r2SCAN+rVV10 gives tetragonal Ba2Ag5Sn3 [P4mm, no. 99] a formation enthalpy of -0.36 eV per atom.
r²SCAN gives orthorhombic Bi2MoO6 (1 1 0) [Aea2, no. 41] an ionization potential of 6.30 eV.
r²SCAN predicts that hexagonal Bi2Si3O9 [P6_3/m, no. 176] has a depth of the hole polaron level of 1.60 eV and an EST(h⁺) of 0.31 eV.
r²SCAN gives the (100) surface of Cu9Al27As17NSe18 [Pmm2] a surface energy σ of 0.75 J/m².
r²SCAN gives trigonal Ti9C2O4 (01-11) [P-3c1, no. 165] a work function Φ of 3.00 eV.
r²SCAN predicts that orthorhombic YPdSn (1 0 1) [Pnma, no. 62] has a r2SCAN energy change on adsorption of H2S without dissociation of -0.87 eV.
r²SCAN gives CsYCdSe3 [Cmcm] an ion-clamped dielectric constant (r²SCAN) of 5.09.
r²SCAN gives hexagonal Ta2NbC3 [P6_3/mmc, no. 194] a G of 191 GPa and an elastic modulus (E) of 480 GPa.
PBEsol gives tetragonal La11Au12Bi16Sb [P-4, no. 81] a mass density of 11.34 g/cm³, an energy above the lowest-energy combination of other phases of 32 meV/atom and a DOS at EF of 0.01 per eV per atom.
r²SCAN gives cubic TmIr [Pm-3m, no. 221] a formation enthalpy of -1.03 eV per atom.
r²SCAN gives monoclinic Y3Zn7Ga4 [C2/m, no. 12] a net spin moment of 0.00 Bohr magnetons per atom.
r²SCAN predicts that orthorhombic ScCu [Pnma, no. 62] has a bulk modulus of 90 GPa.